MgSnGe2Sb4 (space group Cm), +3% uniaxial strain along [010]
functional: r²SCAN
lattice parameter a: 11.41 Å
unit cell dimension b: 6.423 Å
cell parameter along the c axis: 8.118 Å
theoretical density: 5.960 g/cm³
average nearest-neighbor distance: 2.840 Å
shortest bond length from Mg to its first coordination sphere: 2.917 Å

lithium indium telluride LiInTe$_{2}$ (space group R3m)
functional: SevenNet-0 (machine-learned potential)
ΔH$_{f}$: -0.59 eV/atom